DFT results

harmonic free energies on optB88-vdW//rev-vdW-DF2 gives an overlayer of atomic iodine on the Sc/Si-terminated (010) surface of ScSi (lattice parameters c < a < b) (supercell area of 1.16 nm²) (remark: not checked against measurements; rough, and ignores reactions) an equilibrium coverage (200 °C, under 10 Pa of I2) of 6.9 per nm², an equilibrium coverage (300 °C, under 10 Pa of I2) of 6.9 per nm² and an equilibrium coverage (400 °C, under 10 Pa of I2) of 6.9 per nm².
harmonic free energies on r²SCAN+rVV10//rev-vdW-DF2 predicts that the platinum (111) surface with adsorbed PF3 (supercell area of 1.29 nm²) (remark: rough, and ignores reactions) has an equilibrium coverage (200 °C, under 10 Pa of PF3) of 4.7 per nm², an equilibrium coverage (300 °C, under 10 Pa of PF3) of 4.7 per nm² and an equilibrium coverage (400 °C, under 10 Pa of PF3) of 3.9 per nm².